Calculated properties

With GGA-PBEsol, we obtain for a random distribution of Zn on the W sublattice of tungsten (Im-3m, no. 229) (c = 12.0/100 per lattice site) a typical spacing from one zinc atom to the closest other zinc atom of 2.93 Å, a typical nearest-neighbor distance from Zn to W of 2.71 Å and a typical spacing from one tungsten atom to the closest other tungsten atom of 2.67 Å.